rhombohedral GeSb2SeTe3 in R3m (-1.5% biaxial strain in the (0001) plane, other dimensions held) was studied in rVV10, where its mean NN distance equals 2.951 Å, its minimum first-shell distance around Sb equals 2.862 Å and its distance from antimony to the furthest atom in its first coordination sphere equals 3.208 Å.
rhombohedral AgAl3 in R-3m (on the lattice of NiAl3) was studied in DFT-PBE, where its mean NN distance equals 2.635 Å and its average of the 6 shortest interatomic distances from the Ag site equals 2.654 Å.
Within DFT (LDA), hexagonal BaPd5 in P6/mmm (+6.75% shear strain between [11-20] and [1-100]) is found to have a mean NN distance of 2.711 Å, a minimum first-shell distance around Pd of 2.625 Å and a distance from palladium to the furthest atom in its first coordination sphere of 2.797 Å.
Within DFT-PBE, HfNiGeSi in Pm (+2.4% biaxial strain in the (001) plane, other dimensions held) is found to have a mean NN distance of 2.496 Å, a minimum first-shell distance around Si of 2.345 Å and a distance from silicon to the furthest atom in its first coordination sphere of 2.473 Å.
NiPS3 in C2/m (+1% biaxial strain in the (001) plane, other dimensions held) was studied in PBE+D3(BJ), where its mean NN distance equals 2.120 Å, its minimum first-shell distance around Ni equals 2.418 Å and its distance from nickel to the furthest atom in its first coordination sphere equals 2.423 Å.
Within DFT-PBEsol, tetragonal Mn2ZnAl in P4/mmm (+1.5% shear strain between [110] and [001]) is found to have a mean NN distance of 2.567 Å, a minimum first-shell distance around Mn of 2.566 Å and a distance from manganese to the furthest atom in its first coordination sphere of 2.711 Å.
CaSn2ZnO4 in I4mm (+2% biaxial strain in the (001) plane, other dimensions held) was studied in PBE+D3(BJ), where its mean NN distance equals 2.106 Å, its minimum first-shell distance around Zn equals 2.014 Å and its distance from zinc to the furthest atom in its first coordination sphere equals 2.014 Å.
orthorhombic In2NiAg2Cu7 in Pmm2 (on the lattice of Pt2NiAg2Cu7) was studied in DFT (LDA), where its mean NN distance equals 2.543 Å and its average of the 12 shortest interatomic distances from the In site equals 2.610 Å.
cubic LiCuTi4S8 in F-43m (+2% uniaxial strain along [111], other dimensions held) was studied in DFT-PBE, where its mean NN distance equals 2.355 Å, its minimum first-shell distance around Cu equals 2.290 Å and its distance from copper to the furthest atom in its first coordination sphere equals 2.300 Å.
RuAl in Pm-3m (on the lattice of RuSi) was studied in DFT (LDA), where its mean NN distance equals 2.511 Å and its average of the 8 shortest interatomic distances from the Al site equals 2.511 Å.
Within DFT-PBEsol, orthorhombic Ga2AlP3 in Cmc2_1 (+2.4% biaxial strain in the (100) plane, other dimensions held) is found to have a mean NN distance of 2.386 Å, a minimum first-shell distance around Ga of 2.383 Å and a distance from gallium to the furthest atom in its first coordination sphere of 2.415 Å.
hexagonal SrTiO3 in P6_3/mmc (+3.6% biaxial strain in the (0001) plane, other dimensions held) was studied in DFT-PBEsol, where its mean NN distance equals 2.111 Å, its minimum first-shell distance around Ti equals 1.934 Å and its distance from titanium to the furthest atom in its first coordination sphere equals 2.027 Å.
Within DFT-PBE, cubic perovskite CaNbO3 (on the lattice of SrNbO3) is found to have a mean NN distance of 2.200 Å and an average of the 12 shortest interatomic distances from the Ca site of 2.873 Å.
Within DFT-PBEsol, rhombohedral EuCd in R-3m (on the lattice of CaCd) is found to have a mean NN distance of 3.254 Å and an average of the 6 shortest interatomic distances from the Eu site of 3.254 Å.
monoclinic AgAu5Sn2 in Pm (on the lattice of AgCu5Sn2) was studied in DFT (LDA), where its mean NN distance equals 2.659 Å and its average of the 12 shortest interatomic distances from the Au site equals 2.719 Å.
trigonal Zr2SSeTe2 in P3m1 (+2.25% shear strain between [11-20] and [1-100]) was studied in PBE+D3(BJ), where its mean NN distance equals 2.701 Å, its minimum first-shell distance around Te equals 2.892 Å and its distance from tellurium to the furthest atom in its first coordination sphere equals 2.926 Å.